Simulation summary

r²SCAN+rVV10 predicts that AuNa₃Te₂ [R3̄c] has a modulus of the gold nuclear quadrupole coupling e²Qq/h of 669 MHz and a highest pure quadrupole resonance frequency of gold of 335 MHz.
r²SCAN with HSE06 band edges gives a Ta antisite on the Nb site in Li₂NbO₆Ta [R3] (at the defect's most favorable μ limit) (remark: further charges may be stable) a defect formation energy ΔHD,q (q = +4, EF = EV) of -3.48 eV, a defect formation energy ΔHD,q (q = +3, EF = EV) of -2.53 eV, a defect formation energy ΔHD,q (q = +2, EF = EV) of -1.58 eV and a defect formation energy ΔHD,q (q = 0, EF = EV) of -0.04 eV.
r²SCAN+rVV10 gives AuCs₃K₂Sb₂ [R3̄m] a principal EFG component Vzz at the Au site of -52.9 ×10²¹ V/m² and an asymmetry parameter of the electric field gradient at Au of 0.00.
hybrid DFT (HSE06) predicts that a H interstitial defect in amorphous Nb₂₈.₅₇O₇₁.₄₃ (remark: this method failed its lab check; a learned potential made the glass; the carrier often lies away from the defect) has a standard deviation over sites of the 0/-1 transition level above the valence band edge of 0.36 eV and a standard deviation over sites of the +1/-1 transition level above the valence band edge of 0.20 eV.
DD-RSH-CAM predicts that a F antisite on the O site in Ba₂F₂O₉Ti₄ [C2/m] (4i site at (0.12, 0, 0.35)) (remark: further charges may be stable) has a transition level ε(1+/0) measured down from the CBM of 1.35 eV.
r²SCAN with HSE06 band edges predicts that a H interstitial defect in Cd₃O₄Zn [Pmn2₁] (at the defect's most favorable μ limit) has a defect formation energy ΔHD,q (q = 0, EF = EV) of 0.20 eV.
HSE06 + spin-orbit coupling gives n-type carriers in perovskite NO₂SrTa a Seebeck coefficient α for a doping density of 1e+18/cm³ at 900 K of -691 uV/K, a Seebeck coefficient α for a doping density of 1e+19/cm³ at 900 K of -493 uV/K, a Seebeck coefficient α for a doping density of 1e+20/cm³ at 900 K of -298 uV/K and a Seebeck coefficient α for a doping density of 1e+21/cm³ at 900 K of -122 uV/K.
r²SCAN+U predicts that a randomly substituted solid solution of In₀.₅Fe₁.₅O₃ [R3̄c] has a net magnetic spin moment μ_spin of 0.00 μ_B/atom.
r²SCAN+rVV10 predicts that tetragonal niobium arsenide (001) on orthorhombic barium iodide (100) has a shortest interatomic distance across the interface of 3.64 Å and an interface dipole barrier of 0.14 eV.
r²SCAN + spin-orbit coupling gives GaMn₃Zr₂ [R3̄m] a local orbital moment on Zr with [−0.10 0.10 1] as the spin quantisation axis of -0.005 μB and a Zr orbital magnetic moment (spin quantization axis along [110]) of -0.011 μB.
DFT (r2SCAN) predicts that BaGaIr₂P [I4mm] has a principal EFG component Vzz at the Ir site of 14.4 ×10²¹ V/m² and an asymmetry parameter of the electric field gradient at Ir of 0.51.
DFT (r2SCAN) predicts that B₄BaO₁₂Sc₃ [R32] has a closest B–O contact distance of 1.36 Å, a closest Sc–O contact distance of 2.03 Å and a closest Ba–O contact distance of 2.65 Å.
HSE06 + spin-orbit coupling gives hole-type charge carriers in CdCu₂GeS₂Se₂ [Fmm2] a largest ratio of power factor to scattering time at room temperature of 13 ×10¹⁰ W/(m K² s), a largest ratio of power factor to scattering time at 600 K of 44 ×10¹⁰ W/(m K² s) and a largest ratio of power factor to scattering time at 900 K of 75 ×10¹⁰ W/(m K² s).
r²SCAN+rVV10 predicts that I4mm BaSrTi2O6(110) [perovskite (100)] on P-43m Cu3TaS4(100) has a work per unit area to separate the interface into two free surfaces of 0.74 J/m^2 and an interface dipole barrier of -2.40 eV.
DFT (r2SCAN) predicts that the 193Ir Mössbauer spectrum of CoIrPt₁₄ [Amm2] has a ΔEQ(Ir) of 0.43 mm/s, a principal EFG component Vzz at the Ir site of 2.52 ×10²¹ V/m² and an asymmetry parameter of the electric field gradient at Ir of 0.81.
hybrid DFT (HSE06) gives KNa2HgF6 [R3] a maximum absolute local magnetic moment on Hg (atomic-sphere integration) of 0.32 μB and a maximum absolute local magnetic moment on F (atomic-sphere integration) of 0.14 μB.
r²SCAN+rVV10 gives CaNiSr [P2₁/m] a modulus of the calcium nuclear quadrupole coupling e²Qq/h of 2.06 MHz, a highest pure quadrupole resonance frequency of calcium of 0.411 MHz, a principal EFG component Vzz at the Ni site of -0.66 ×10²¹ V/m², an asymmetry parameter of the electric field gradient at Ni of 0.51, a modulus of the nickel nuclear quadrupole coupling e²Qq/h of 2.57 MHz and a highest pure quadrupole resonance frequency of nickel of 1.34 MHz.
r²SCAN+rVV10 predicts that Br₆CsErPb [P312] (remark: 4f levels left out) has a computed energy gap including spin-orbit interaction of 3.43 eV and a computed minimum direct band gap with spin-orbit coupling of 3.43 eV.
r²SCAN with HSE06 band edges predicts that O-site Cl in Cd₃MgO₄ [Pmmm] (2s site at (0.5, 0, 0.22), at the chemical potential limit giving the lowest defect formation energy) (remark: further charges may be stable) has a defect formation energy ΔHD,q (q = +1, EF = EV) of -0.34 eV and a defect formation energy ΔHD,q (q = 0, EF = EV) of 0.94 eV.
r²SCAN+rVV10 and r²SCAN gives Sr3In2P4 [Pnnm] a hole-polaron mass m_pol of 0.50 m_e.
DFT (r2SCAN) predicts that Ca₂CoIr₃ [R3̄m] has a C44 of 53.5 GPa and a C14 of 16.1 GPa.
r²SCAN + spin-orbit coupling predicts that CrFe₂MnN [P4/mmm] has a magnetocrystalline anisotropy energy per unit volume of -0.0044 MJ/m³ and a magnetocrystalline anisotropy energy of -0.0004 meV per magnetic atom.
HSE06 + spin-orbit coupling gives Ba₄Bi₃O₁₂Sb [C2/m] a ratio of electrical conductivity to relaxation time at 600 K without doping of 2.2e-05 ×10¹⁸ per Ω m s.
DFT (r2SCAN) gives AlBaF₆ [Fm3̄m] a modulus of the aluminum nuclear quadrupole coupling e²Qq/h of 0.050 MHz, a highest pure quadrupole resonance frequency of aluminum of 0.015 MHz, a principal EFG component Vzz at the F site of -7.73 ×10²¹ V/m² and an asymmetry parameter of the electric field gradient at F of 0.36.